Computed values

Formula  System  Functional  Remark  E_bind (positive if bound) for Fermi level at the host's own trapped hole's level [eV]
baddeleyite-type hafnium oxide  defect pair of a substitutional Ca impurity at the Hf site and a substitutional Mg impurity at the Hf site  HSE06  the host may rearrange around Ca_Hf–Mg_Hf(0); the host may rearrange around Ca_Hf(0); the host may rearrange around Mg_Hf(+2)  0.52